* Ta2Pd (P4/nmm): PET-MAD-S 1.6 (machine-learned potential) ΔH_f -0.2 eV atom⁻¹
* antiperovskite Sc3InN (Pm-3m), Pb substituting for In, 1 in 7: DFT-r2SCAN lattice parameter a 4.457 Å, mean dopant–neighbour distance over the 12 closest atoms 3.169 Å, atomic volume change ΔΩ/Ω_0 0.122 %
* tetragonal W3MoGe4Si4 (P4mm), neutral germanium monovacancy (V_Ge) (next to 1 Ge, 4 Si and 5 W), 48-site supercell, all Δμ = 0 relative to the elemental phases: r2SCAN+SOC (remark: doubtful: it includes the strain energy of another functional's geometry) formation energy E_f 1.6 eV
* D022 TaPd3 (I4/mmm), cadmium substitutional on tantalum (Cd_Ta), substitution level 1/9: DFT-HSE06 average DOS within approximately ±0.4 eV of the Fermi level 0.309 states/eV per atom